Computed values

Formula	Symmetry	System	Theory	Theoretical VBM–CBM gap [eV]	observed
NiRh₂Sn	Fm3̄m	(110) facet, 8.6 Å thin film	optPBE-vdW	0.0	-
AlBiS₂	R3̄m	(112̄0) facet, 7.0 Å thin film	r2SCAN	0.5	-
hexagonal lanthanum oxide	-	-	PBEsol+D3(BJ)	3.8	band gap = 6.0 eV (indirect, approximate)
O₅TiW	Cm	(010) facet, 5.7 Å thin film	HISS	3.6	-
CuIrTi₄	-	(110)-oriented film, ≈8 Å thick, Cu → Au substitution at the outermost Cu sites	PBEsol	0.0	-
SbScV	Pnma	(001) facet, 12.6 Å thin film	HISS	0.0	-
TmPd2Si2	I4/mmm	-	BEEF-vdW	0.0	-
C₃Ge₃Pb₃Sn	R3m	-	rVV10	0.0	-
BaSr2Lu2O5Te	I4mm	-	HSE06	3.2	-
AlIn₂Sb₃	Cmc2₁	(100) facet, 8.9 Å thin film	HISS	0.0	-
Ag₂CaGeS₄	I222	-	HSE06	1.4	-
Se₂Te	R3̄m	2D form, 5-layer	MGGAC	0.7	-